Calculated properties

Formula, System, Method, Remark, Log10 of the defect's own diffusion coefficient in cm²/s at 300 °C (along [-110])
vacancy on the W sublattice at the Si/W-terminated (110) facet of WSi2 (C11b), "ideal, unreconstructed surface", RPBE + transition-state theory with r2SCAN vibrations, the same calculation in r2SCAN missed its lab check on pure metals' adatoms; its lowest form is Si vacancy plus Si on W's site; this ideal face wouldn't be stable in equilibrium, -18.7